Computed values

Within r2SCAN+rVV10 shifted to the HSE06 gap, lead(II) oxide (Pmn2₁) is found to have an index of refraction for a-polarized light (589 nm) of 2.82, a refractive index at 589 nm for light polarized along b of 2.61 and a refractive index along the c axis at 589 nm of 2.77. When PbO (litharge, P4/nmm) is measured, the refractive index is 2.665 (at 671 nm, in the basal plane, lithium line). When PbO (litharge, tetragonal) is measured, the refractive index is 2.535 (at 671 nm, along c, lithium light).
RhCeSr₂O₆ (P2₁/c) was studied in HSE06, where its calculated electronic band gap equals 1.56 eV.
Mo3Rh2N (P4132) was studied in r²SCAN, where its small-sphere absorption in water over the 400–700 nm range equals 7.7 μm²/μm³ and its small-sphere absorption in water over the 700–1350 nm range equals 2.6 μm²/μm³.
ReSr₂LiN₄ (P2₁/m) was studied in HSE06, where its calculated E_g^dir equals 2.86 eV, its calculated E_g (with SOC) equals 2.87 eV and its calculated lowest direct bandgap including spin-orbit interaction equals 2.87 eV.
Within r²SCAN, SrCa2Pd9 (R-3m) is found to have a density of states at the Fermi energy of 0.75 per eV per atom.
Within r²SCAN, Cu₂C₃S₃ (P1̄) is found to have a shear modulus G of 24.6 GPa, a Young modulus of 65.1 GPa, a Poisson coefficient of 0.32, a ρ of 3.65 g/cm³, an inverse volume compressibility of 46.5 GPa and a universal anisotropy index A^U of 15.
Co₄La₂Ge₃As (P4mm) was studied in r²SCAN, where its magnetization M equals 0.35 μB per atom.
Within r²SCAN, AuAg₂Sr₂ (C2/m) is found to have a Sr 4d contribution to N(E_F) in states per eV per Sr atom of 0.58, an Ag 4d contribution to N(E_F) in states per eV per Ag atom of 0.028 and an Au 5d contribution to N(E_F) in states per eV per Au atom of 0.044.
Within r²SCAN, ReYbBa₂O₆ (Fm3̄m) is found to have an ω_p of 1.54 eV, a Fermi-surface rms average of v_F of 1.59 ×10⁵ m/s and a figure of merit ρ_0λ of 38.4 ×10⁻¹⁶ Ω m².
Al₃Zr₅Sc (P6₃/mcm) was studied in r²SCAN, where its Sc 3d contribution to N(E_F) in states per eV per Sc atom equals 0.59, its Zr 4d contribution to N(E_F) in states per eV per Zr atom equals 0.97 and its Al 3p contribution to N(E_F) in states per eV per Al atom equals 0.19.
Within r2SCAN+U, MoCsF₅ (C2/c) is found to have a magnetization M of 0.00 μB per atom.
Within r²SCAN, hexagonal close-packed lanthanum is found to have an elastic stiffness C11 of 43.9 GPa, an elastic stiffness C12 of 13.3 GPa, an elastic stiffness C13 of 8.0 GPa, an elastic stiffness C33 of 48.9 GPa and an elastic stiffness C44 of 9.1 GPa.